Compound  Space group  Method  Plasma frequency ω$_p$ [eV]  Fermi velocity v$_F$ (rms) [×10⁵ m/s]  Product of resistivity and mean free path [×10⁻¹⁶ Ω m²]  Lowest free-carrier plasma energy [eV]  max. plasma freq. [eV]  Figure of merit ρλ along the optimal transport axis [×10⁻¹⁶ Ω m²]
Mn-Pt-Zn compound Mn$_2$Pt$_4$Zn$_3$  C2/m, No. 12  r2SCAN meta-GGA  3.46  4.81  21.1  2.68  4.11  14.6
holmium gold telluride (Ho$_7$Au$_2$Te$_2$)  C2/m, No. 12  r2SCAN meta-GGA  2.17  2.97  33.8  0.81  3.47  14.2
Mn-Fe compound MnFe  C2/m, No. 12  r2SCAN meta-GGA  3.01  2.70  16.8  2.63  3.20  14.5
Y-Ga-Al compound Y$_5$GaAl$_2$  I4/mcm, No. 140  r2SCAN meta-GGA  1.90  2.35  35.3  1.39  2.11  29.0